With DFT-PBEsol, we obtain for neutral interstitial Si in monoclinic Y3Ag2Si4 (space group C2/m) (27-atom cell) a density of states within about 0.4 eV of the Fermi energy of 0.343 states/eV per atom. Calculations on Ta2Co2Al (space group P4/mbm) with DFT-PBEsol yield a density of states within about 0.4 eV of the Fermi energy of 0.605 states/eV per atom. Calculations on cubic Sc3In (space group Pm-3m) with DFT-PBEsol yield a density of states within about 0.4 eV of the Fermi energy of 1.426 states/eV per atom. Calculations on Sc4SiAsS2 (space group P2/m) with DFT-PBEsol yield a density of states within about 0.4 eV of the Fermi energy of 0.291 states/eV per atom. With DFT (LDA), we obtain for C replacing N (site 1 of 4) in tetragonal ZrTi6N7 (space group I4/mmm) (7.14% C) a density of states within about 0.4 eV of the Fermi energy of 0.411 states/eV per atom. With WC, we obtain for a neutral Pt-site vacancy (next to 8 Pt and 4 W) in tetragonal WPt6Ag (space group P4/mmm) (32-atom cell) a density of states within about 0.4 eV of the Fermi energy of 0.702 states/eV per atom. With PBEsol+SOC, we obtain for a neutral Ga vacancy in Mg3PdGa2Al3 (space group P31m) (27-atom cell) a density of states within about 0.4 eV of the Fermi energy of 0.373 states/eV per atom. Calculations on a neutral Ta-site vacancy in hexagonal Ta2WMoSe8 (space group P-6m2) (36-atom cell) with LAK yield a density of states within about 0.4 eV of the Fermi energy of 0.328 states/eV per atom. With DFT (r2SCAN), we obtain for Nb substituting for Ta in TaWSi (space group Pnma) (1 in 8) a density of states within about 0.4 eV of the Fermi energy of 0.565 states/eV per atom. Calculations on a neutral Co-site vacancy in tetragonal RuCo2Al3 (space group P4/mmm) (24-atom cell) with hybrid DFT (HSE06) yield a density of states within about 0.4 eV of the Fermi energy of 0.262 states/eV per atom. With r2SCAN+rVV10, we obtain for YPd4P2 (space group P42/mnm) a density of states within about 0.4 eV of the Fermi energy of 0.563 states/eV per atom. Calculations on Bi substituting for In (site 1 of 2) in In3Te4 (space group R-3m) (1 in 12) with DFT (r2SCAN) yield a density of states within about 0.4 eV of the Fermi energy of 0.268 states/eV per atom.